Simulation summary

RbKO (P4/nmm) by PBEsol → theoretical smallest direct gap 1.523 eV
rock-salt MgSe (Fm-3m) by GW (G0W0@PBE) → theoretical smallest direct gap 3.720 eV [expt.: MgSe (zinc blende, F-43m): band gap 4.05 eV (300 K)]
O3SrTi (Amm2, no. 38) by PBEsol → theoretical smallest direct gap 2.268 eV [expt.: O3SrTi (Pm-3m): smallest direct gap 3.74 eV (photoelectrolysis quantum efficiency)]
Si11Sn (Pmm2, no. 25), using the GeSi11 cell parameters by rev-vdW-DF2 (remark: doubtful: the gap is so narrow that the bands may be crossed or inverted) → theoretical smallest direct gap 0.238 eV
Al2As2GaP (Imm2, no. 44) by HSE06@PBE → theoretical smallest direct gap 2.293 eV
Hf2S8TiZr (P-42m, no. 111), under 5 GPa by HSEsol → theoretical smallest direct gap 1.374 eV
HfO8Sn2Zr (P422, no. 89) by r2SCAN → theoretical smallest direct gap 3.587 eV
SSr (Fm-3m, no. 225), using the CaS cell parameters by HSE06@PBE → theoretical smallest direct gap 3.501 eV [expt.: unstrained SSr (phase not stated): smallest direct gap 4.83 eV (2 K, at X)]
MgCd2S2Se (P3m1) by PBE0 → theoretical smallest direct gap 3.254 eV
AlGaInN3 (P3m1, no. 156), uniaxial strain ∥ [11-20]: +3.6% by HSE06@PBE → theoretical smallest direct gap 1.782 eV
InGa5N6 (Cm), +2% biaxial strain in the (001) plane by GLLB-SC → theoretical smallest direct gap 1.891 eV
Ag2Li2NbO12Ta3 (R3, no. 146) by HSE06@PBE → theoretical smallest direct gap 4.076 eV